When MnFe3 (Pm-3n, No. 223) is calculated with r2SCAN, the incompressibility is 136 GPa.